amorphous mixed oxide of indium, gallium and zinc in the atomic proportions 3:2:1, O atom (bonded to 2 In and 1 Zn; 3.47 Å from the defect) at interstitial H (charge -1; as a hydroxyl; nearest metals Ga at 2.3 Å, In at 2.3 Å, In at 2.6 Å, In at 2.9 Å and Ga at 2.9 Å) by LAK on r2SCAN geometries (remark: such values missed their lab check; a learned potential made the glass; it may ionize in a larger cell; metals trap two of the electrons, and in HSE06 such forms are almost never as stable as charge +1) → ¹⁷O C_Q 3.77 MHz
a-In-Ga-O (cation ratio In:Ga = 1:2), O atom (bonded to 2 In and 1 Ga; 1.84 Å from the defect) at interstitial H (charge +1; as a hydroxyl; nearest metals Ga at 2.4 Å, In at 2.6 Å, In at 2.7 Å, In at 2.9 Å and Ga at 3.1 Å) by LAK on r2SCAN geometries (remark: such values missed their lab check; a learned potential made the glass) → ¹⁷O C_Q 4.44 MHz
amorphous In-Ga oxide (In:Ga = 2:1), O atom (bonded to 1 In and 2 Ga; 3.67 Å from the defect) at interstitial H (charge +1; as a hydroxyl; nearest metals In at 2.5 Å, In at 2.6 Å, In at 2.8 Å, Ga at 2.9 Å and In at 3.0 Å) by DFT-r2SCAN (remark: such values missed their lab check; a learned potential made the glass; includes a lasting rearrangement of the glass) → ¹⁷O C_Q 5.75 MHz, electric field gradient asymmetry parameter 0.45
a-In-Ga-O (cation ratio In:Ga = 1:5), O atom (bonded to 3 Ga; 3.65 Å from the defect) at an O vacancy (charge +2; the missing O was bonded to 1 In and 2 Ga; nearest metals Ga at 1.7 Å, Ga at 2.3 Å, In at 2.5 Å, Ga at 3.0 Å and Ga at 3.2 Å) by LAK on r2SCAN geometries (remark: such values missed their lab check; a learned potential made the glass) → ¹⁷O C_Q 5.65 MHz